Computed values

At the r²SCAN+rVV10 level, a single Co adatom on Ta(110) with In in a quarter of its top layer (remark: functionals disagree on its spin; the added element's arrangement is assumed) shows a shortest distance to an Ta atom at the transition state of the lowest-barrier hop of 2.37 Å, a height above the topmost atom of the clean surface at the saddle point of the lowest-barrier hop of 1.55 Å, a Bader charge in the transition state (TS) of the easiest hop of -0.20 e and an abs(μ_spin) on the adatom (Hirshfeld, easiest-hop saddle) of 2.03 Bohr magnetons.